Computed values

Compound  Symmetry  Case  Functional  Result
hexagonal Cu6InSn  P-6m2  -  MACE-MPA-0 (machine-learned potential)  wavenumber of the lowest-lying optical phonon at the Brillouin zone centre (negative if imaginary) 73.84 1/cm
InAlO3  R3m  +1.5% uniaxial strain along [11-20]  r²SCAN  wavenumber of the lowest-lying optical phonon at the Brillouin zone centre (negative if imaginary) 187.4 1/cm; average κ_L at room temperature 27.69 W/m·K; phonon thermal conductivity κ_ph in the plane normal to c at room temperature 29.37 W/m·K; lattice contribution to the c-axis thermal conductivity at room temperature 24.32 W/m·K; mean phonon thermal conductivity κ_ph at room temperature, excluding phonon-isotope scattering 27.74 W/m·K
InGaPSb  Pmm2  on the lattice of InGaAsSb  GGA-PBEsol  wavenumber of the lowest-lying optical phonon at the Brillouin zone centre (negative if imaginary) 35.69 1/cm
rhombohedral NaNCO  R-3  cell parameters taken from AgNCO  r²SCAN  wavenumber of the lowest-lying optical phonon at the Brillouin zone centre (negative if imaginary) 55.36 1/cm; average ε_∞ 2.095; n_avg (long-wavelength limit, mean over directions) 1.447; double refraction (n_e − n_o) 0.276
orthorhombic Cu2GeTe3  Imm2  biaxial ε_∥ = +2%, (010) plane  GGA-PBEsol  wavenumber of the lowest-lying optical phonon at the Brillouin zone centre (negative if imaginary) 48.49 1/cm
hexagonal Ti4AuAsO2  P-6m2  -  GGA-PBEsol  wavenumber of the lowest-lying optical phonon at the Brillouin zone centre (negative if imaginary) 83.82 1/cm; ρ_ab (phonon-limited, 300 K) 70.99 μΩ-cm; phonon-limited resistivity along the c axis at room temperature 122.8 μΩ-cm; λ_e-ph 0.463; electron MFP at room temperature 3.477 nm
monoclinic Y2O3  C2/m  +1.5% uniaxial strain along [100]  SevenNet-0+D3(BJ) (machine-learned potential)  wavenumber of the lowest-lying optical phonon at the Brillouin zone centre (negative if imaginary) 87.52 1/cm
trigonal Y2O2Se  P-3m1  [11-20] axis strained uniaxially by -3%  GGA-PBEsol  wavenumber of the lowest-lying optical phonon at the Brillouin zone centre (negative if imaginary) 137.9 1/cm; average κ_L at room temperature 15.86 W/m·K; phonon thermal conductivity κ_ph in the plane normal to c at room temperature 16.72 W/m·K; lattice contribution to the c-axis thermal conductivity at room temperature 14.14 W/m·K; mean phonon thermal conductivity κ_ph at room temperature, excluding phonon-isotope scattering 16.56 W/m·K